* CrAsO4F [Pnma]: PBE+U total magnetic moment per atom 0.29 μB/atom
* Fe6PtNi [P4/mmm], -1% biaxial strain in the (001) plane: PBEsol total magnetic moment per atom 2.10 μB/atom